Computed values

Formula & System & Theory & Remark & Result \\
\hline
non-crystalline In–Ga–Zn oxide with [In]:[Ga]:[Zn] = 5:1:6 & Zn atom (bonded to 5 O; 3.20 Å from the defect) at an O vacancy with one H 2.4 Å away (charge -1; as H on metal; the missing O was bonded to 1 In and 2 Zn; the metals nearest to the vacant site are Zn at 1.5 Å, Zn at 1.6 Å, In at 2.4 Å, Zn at 2.8 Å and Zn at 2.9 Å) & HSE06 on r2SCAN geometries & such values missed their lab check; a learned potential made the glass; it may ionize in a larger cell; metals trap two of the electrons, and in HSE06 such forms are almost never as stable as charge +1 & ⁶⁷Zn quadrupole coupling constant (C_Q) 13.9 MHz \\
amorphous Ga-Zn-O with Ga:Zn = 1:2 & Zn atom (bonded to 4 O; 2.93 Å from the defect) at interstitial H (charge -1; as H on metal; nearest metals Ga at 1.5 Å, Ga at 2.6 Å, Zn at 2.9 Å, Zn at 3.0 Å and Ga at 3.1 Å) & HSE06 on r2SCAN geometries & such values missed their lab check; a learned potential made the glass; usually not the lowest form at this charge; includes a lasting rearrangement of the glass & ⁶⁷Zn quadrupole coupling constant (C_Q) 26.0 MHz \\
non-crystalline In–Ga–Zn oxide with [In]:[Ga]:[Zn] = 1:3:6 & Zn atom (bonded to 4 O; 1.72 Å from the defect) at an O vacancy (charge +2; the missing O was bonded to 1 Ga and 3 Zn; nearest metals Zn at 1.7 Å, Ga at 2.3 Å, Ga at 2.6 Å, Zn at 2.8 Å and Zn at 2.8 Å) & DFT-r2SCAN & such values missed their lab check; a learned potential made the glass; includes a lasting rearrangement of the glass & ⁶⁷Zn quadrupole coupling constant (C_Q) 38.3 MHz; EFG asymmetry parameter η 0.24 \\
amorphous InGaZnO4 of low density (5.24 g/cm³) & Zn atom (bonded to 3 O; to 4 O without the defect; 3.61 Å from the defect) at interstitial H (charge -1; as a hydroxyl; nearest metals Zn at 2.6 Å, In at 2.7 Å, Ga at 3.4 Å, Ga at 3.5 Å and Zn at 3.6 Å) & DFT-r2SCAN & such values missed their lab check; a learned potential made the glass; metals trap two of the electrons, and in HSE06 such forms are almost never as stable as charge +1; includes a lasting rearrangement of the glass & ⁶⁷Zn quadrupole coupling constant (C_Q) 53.0 MHz; EFG asymmetry parameter η 0.19 \\
amorphous In-Zn oxide (In:Zn = 1:3) & Zn atom (with a share of the trapped electrons; neighbours O at 2.01, 2.02 and 2.05 Å; nearest metal In at 2.70 Å; 1.18 Å from the defect) at an O vacancy (charge 0; the missing O was bonded to 2 In and 1 Zn; nearest metals Zn at 1.2 Å, In at 1.9 Å, In at 2.1 Å, Zn at 3.2 Å and Zn at 3.4 Å) & HSE06 on r2SCAN geometries & such values missed their lab check; a learned potential made the glass & ⁶⁷Zn quadrupole coupling constant (C_Q) -15.5 MHz; EFG asymmetry parameter η 0.33 \\
non-crystalline In–Ga–Zn oxide with [In]:[Ga]:[Zn] = 2:1:3 & Zn atom (neighbours O at 1.89, 1.94, 1.97 and 2.05 Å; nearest metal Zn at 2.73 Å; 2.72 Å from the defect) at interstitial H (charge +1; as a hydroxyl; nearest metals Ga at 2.4 Å, In at 2.5 Å, Zn at 2.6 Å, Zn at 2.7 Å and In at 3.2 Å) & HSE06 on r2SCAN geometries & such values missed their lab check; a learned potential made the glass; includes a lasting rearrangement of the glass; the sign means little, as η is near 1 & ⁶⁷Zn quadrupole coupling constant (C_Q) -29.0 MHz; EFG asymmetry parameter η 0.94 \\
amorphous In-Zn oxide (In:Zn = 2:1) & Zn atom (bonded to 4 O; 3.97 Å from the defect) at an O vacancy holding one H (charge -1; as H on metal; the missing O was bonded to 3 In; nearest metals In at 1.7 Å, In at 2.3 Å, In at 2.5 Å, In at 3.0 Å and In at 3.0 Å) & LAK on r2SCAN geometries & such values missed their lab check; a learned potential made the glass; the structure isn't a minimum in HSE06; it may ionize in a larger cell; metals trap two of the electrons, and in HSE06 such forms are almost never as stable as charge +1 & ⁶⁷Zn quadrupole coupling constant (C_Q) -19.8 MHz \\
non-crystalline In–Ga–Zn oxide with [In]:[Ga]:[Zn] = 4:1:1 & Zn atom (bonded to 4 O; 3.78 Å from the defect) at an O vacancy holding two H (charge +2; as one H on metal and a hydroxyl; the missing O was bonded to 3 In; nearest metals In at 2.1 Å, In at 2.1 Å, In at 2.2 Å, In at 3.0 Å and In at 3.5 Å) & DFT-r2SCAN & such values missed their lab check; a learned potential made the glass; the structure isn't a minimum in HSE06 & ⁶⁷Zn quadrupole coupling constant (C_Q) 22.1 MHz; EFG asymmetry parameter η 0.78 \\